Simulation summary

Ta2Hf2CN3 (P3m1); SevenNet-l3i5 (machine-learned potential); formation energy per atom -1.28 eV per atom
TlIrNbLi (F-43m); DFT-PBEsol; formation energy per atom -0.20 eV per atom
ZrBa6S8 (Fm-3m); DFT-PBEsol; formation energy per atom -2.05 eV per atom
Fe2CuAgO4 (P-6m2); DFT-PBEsol; formation energy per atom -0.94 eV per atom
In2Al2As3Bi (R3m); MS1; formation energy per atom -0.28 eV per atom
K2HgSiS4 (I-42m); DFT (r2SCAN); formation energy per atom -0.91 eV per atom
RhAu2Zn4 (I4/mmm); LAK (remark: doubtful: it includes the strain energy of another functional's geometry); formation energy per atom -0.28 eV per atom
YScAg4 (C2/m); OFR2; formation energy per atom -0.31 eV per atom
Rb2CuAuO4 (Amm2); DFT (r2SCAN); formation energy per atom -1.00 eV per atom
Cd2HgSTe2 (Imm2); LAK (remark: doubtful: it includes the strain energy of another functional's geometry); formation energy per atom -0.44 eV per atom
W3Ge5As (C2); r2SCAN+SOC; formation energy per atom 0.32 eV per atom
Nb2Mg3O8 (R-3m); hybrid DFT (HSE06); formation energy per atom -2.82 eV per atom